Calculated properties

formula, space group, system, theory, remark, result
tetragonal FeBON, No. 129, -, DFT (r2SCAN), has imaginary modes, most imaginary phonon frequency -621 cm-1; highest phonon frequency 1168 cm-1
monoclinic SnTeSe₄, No. 10, calculated at 300 K, r2SCAN+rVV10, -, cubic forces at classical thermal displacements percent of harmonic 17; four phonon percent of heat carrying phonons scattering 7; tunnelling percent of conductivity 4
La3InS6, P21212, -, DFT (r2SCAN), signs depend on the cell's orientation, electrons' part of the Pockels coefficient (r63) 0.13 pm/V; electrons' part of the Pockels coefficient (r41) 0.13 pm/V; electrons' part of the Pockels coefficient (r52) 0.14 pm/V
tetragonal Ba₂SrBN₃, No. 123, conduction-band electrons, HSE06+SOC, -, Seebeck coefficient at 300 K (doping 1e+18 per cm³) -410 μV/K; Seebeck coefficient at 300 K (doping 1e+19 per cm³) -219 μV/K; Seebeck coefficient at 300 K (doping 1e+20 per cm³) -72 μV/K; Seebeck coefficient at 300 K (doping 1e+21 per cm³) -45 μV/K
orthorhombic Na₂LuMoO₄(PO₄), No. 73, -, DFT (r2SCAN), -, highest phonon frequency 1160 cm-1; mean phonon frequency 393 cm-1; Debye temperature of the mean phonon frequency 755 K; widest phonon gap 146 cm-1; zero point energy 73.2 meV/atom; isochoric specific heat at 298 K 0.499 J/(g K)
orthorhombic La₃Gd₅O₁₂, No. 24, -, DFT (r2SCAN), -, "rms displacement at 298 K (La, a) 0.071 Å; rms displacement at 298 K (La, b) 0.072 Å; rms displacement at 298 K (La, c) 0.073 Å; rms displacement at 298 K (Gd, a) 0.067 Å; rms displacement at 298 K (Gd, b) 0.067 Å; rms displacement at 298 K (Gd, c) 0.066 Å"
rhombohedral Zr₃Al₄C₆, No. 166, -, DFT (r2SCAN), -, rms displacement along one axis at 0 K (Zr) 0.031 Å; rms displacement along one axis at 0 K (Al) 0.045 Å; rms displacement along one axis at 0 K (C) 0.052 Å
BaAl2O(BO3)2, R32, -, DFT (r2SCAN), -, powder d 0.78 pm/V; largest d with pump and harmonic polarised alike 1.13 pm/V; Miller ratio 0.282 pm/V